Calculated properties

DFT-PBEsol predicts that rhombohedral elemental antimony (under biaxial strain of +2% in the (0001) plane, other dimensions fixed) (remark: doubtful) has a direction-averaged Drude plasma frequency of 2.481 eV, an in-plane Drude plasma frequency of 2.698 eV, a direction-averaged ρλ of 75.11 10⁻¹⁶ Ω m² and a basal-plane ρλ of 66.97 10⁻¹⁶ Ω m².
DFT-r2SCAN predicts that Si3NbN4 in Pm-3m has an average DOS within approximately ±0.2 eV of the Fermi level of 0.414 states/eV per atom, an arithmetic mean of the Voigt and Reuss shear moduli of 74.13 GPa, a Young's modulus (Voigt–Reuss–Hill average) of 197.9 GPa, a C11 of 339.0 GPa, a C12 of 129.9 GPa and a C44 of 58.72 GPa.
DFT-PBEsol gives YAg2 in I4/mmm (on the lattice of ScAg2) a wavenumber of the lowest-lying optical phonon at the Brillouin zone centre (negative if imaginary) of 149.0 cm^-1.
PBEsol+D3 gives Ca2AsBr in R-3m an incompressibility of 40 GPa.
WC gives CsK2P in Fm-3m an effective mass of electrons of 0.17 m0.
MACE-MPA-0 (machine-learned potential) gives HfAu2Sn in Fm-3m a wavenumber of the lowest-lying optical phonon at the Brillouin zone centre (negative if imaginary) of 65.71 cm^-1.
GFN1-xTB (tight binding) gives In4P3Sb in I-42m an arithmetic mean of the Voigt and Reuss shear moduli of 18.37 GPa, a Young's modulus (Voigt–Reuss–Hill average) of 50.22 GPa, a C11 of 80.53 GPa, a C12 of 54.57 GPa, a C13 of 54.62 GPa and a C33 of 78.59 GPa.
PW91 predicts that Pt2Al3 in P-3m1 (+1.5% biaxial strain in the (0001) plane) has an average DOS within approximately ±0.2 eV of the Fermi level of 0.184 states/eV per atom, a ΔE vs. the undeformed cell of 6.100 meV atom⁻¹ and a half-trace of the in-plane stress tensor (compression negative) of 4.015 GPa.